Simulation summary

Si(100)-(2×1), with one H on each dimer atom, then modified (H replaced by F: 0.8 per nm²), recoil ejection of SiF from the surface, kick along the outward normal to the group SiF as a whole, which has 3 Si-Si bonds to the surface and whose Si lies 1.51 Å below the highest atom, 1.18 nm² cell at 0 K, one trajectory after a recoil of 8.685 eV
functional: r2SCAN molecular dynamics
SiF restoring force (t = 8.8 fs): 3.47 eV/Å
SiF restoring force (t = 19.3 fs): 4.64 eV/Å
SiF restoring force (t = 31.3 fs): 2.37 eV/Å
SiF restoring force (t = 44.8 fs): 0.94 eV/Å
SiF restoring force (t = 61.3 fs): 1.17 eV/Å
SiF restoring force (t = 80.8 fs): 1.10 eV/Å

the Si vacancy on Hf/Si-terminated FeB-type HfSi(110), ideal cut
functional: RPBE + transition-state theory with r2SCAN vibrations
remark: the same calculation in r2SCAN missed its lab check on pure metals' adatoms; a lower path may exist; uses lower magnetic states in which it wasn't relaxed; another, rearranged cut of this plane is lower; this ideal face wouldn't be stable in equilibrium
log₁₀(D_∥ / cm² s⁻¹) of the defect at 300 °C, parallel to [001]: -20.9
log10 of the surface diffusion coefficient for mass transport times layer thickness, δD_s in cm³/s, at 100 °C along [001] for the stoichiometric crystal: -67.5
log10 of the surface diffusion coefficient for mass transport times layer thickness, δD_s in cm³/s, at 300 °C along [001] for the stoichiometric crystal: -46.8
log10 of the surface diffusion coefficient for mass transport times layer thickness, δD_s in cm³/s, at 400 °C along [001] for the stoichiometric crystal: -41.1

intermediate in the aqueous cleavage of the Si-O bond of Si(OH)3-OSi(OH)3 (a cluster model of SiO2) by acid hydrolysis with H3O⁺, 1 further explicit water, etchant at 1 mol/L, associative path; at this point: adduct
functional: ωB97M-V/SMD//B3LYP-D4
Wiberg bond index of the Si–O bond to the leaving group: 0.45
intrinsic atomic orbital (IAO) charge on the Si center: 1.91 e
IAO-derived partial atomic charge on the O being displaced: -0.87 e

bare β-Si3N4 (0001) surface, C atom (in CH3; bonded to 3 H, and to Si of the surface) of reacted CH4 (split into CH3 (on Si) and H (on N)), surface concentration Γ = 0.67 nm⁻²
functional: r2SCAN ΔSCF on r2SCAN+rVV10 geometries
remark: not checked against measurements; the surface is metastable, as it has a lower form; other products may be lower
ΔE_B(C 1s) relative to C bound to 4 H in CH4(g): -1.76 eV
initial-state part of BE(C 1s) − BE(1s of C bonded to 4 H in CH4 gas): 0.27 eV
final-state contribution to the C 1s core-level shift relative to C bonded to 4 H in gas-phase CH4: -2.03 eV

amorphous In-Ga-Zn oxide (In:Ga:Zn = 5:1:6), Zn atom (bonded to 5 O; 3.23 Å from the defect) at interstitial H (charge -1; as H on metal; nearest metals In at 1.9 Å, In at 1.9 Å, In at 2.8 Å, Zn at 3.0 Å and Zn at 3.2 Å)
functional: HSE06 on r2SCAN geometries
remark: such values missed their lab check; a learned potential made the glass; usually not the lowest form at this charge
QCC C_Q for Zn-67: -20.1 MHz

α-quartz SiO2(0001) with 9.7 geminal silanols per nm², etch step (*O)2SiF(OH) + HF(g) → (*O)2SiF2 + H2O(g) (HF replacing OH), 1.44 nm² cell
functional: r2SCAN+rVV10
remark: not checked against measurements
E_ads of the reactant (negative if bound): -0.56 eV
overall reaction energy (isolated reactants to isolated products): 0.09 eV
reaction energy ΔE_r (free reactants to adsorbed products, desorption excluded): -0.23 eV
desorption energy of the gas-phase product: 0.32 eV

hcp Ru asymmetric 22° GB (10 -9 -1 7)/(5 -11 6 7) with interstitial C, site ranked 74 of 101 by stability with a machine-learned interatomic potential (1 = most stable), 0.84 solute atoms/nm²
functional: LAK + Landauer transport
remark: the same calculation in r2SCAN missed its lab check on pure metals' clean boundaries
solute contribution to the specific grain boundary resistance: 0.017 fΩ m²
resistance–area product (RA): 0.681 fΩ m²
mean reflection coefficient for electrons arriving from the (10 -9 -1 7) grain: 51.4 %
mean reflection coefficient for electrons arriving from the (5 -11 6 7) grain: 52.6 %
areal Landauer conductance: 0.7641 ×10¹⁵ S/m²

monoclinic HfO2 [P2_1/c, monoclinic], C_O defect, 4e site, 3 Hf + 1 O neighbors, mean distance 2.19 Å
functional: DD-RSH-CAM
remark: a charge may not be stable
(1+/0) charge transition level above the VBM: 3.87 eV
(1+/0) charge transition level below the CBM: 2.91 eV
(0/1-) charge transition level above the VBM: 3.99 eV
(0/1-) charge transition level below the CBM: 2.79 eV